Computed values

According to LDA on r2SCAN+rVV10 geometries, an unsupported (1̄11) nanosheet comprising 6 cationic layers of m-ZrO₂ (P21/c) (bare slab, 2 Sm_Zr + 1 V_O per 44 Å² cell, Sm in the topmost cation layer) (remark: the same calculation in r2SCAN+rVV10 missed its lab check) has a segregation energy from the film's middle (negative if favorable) of -1.114 eV per Sm.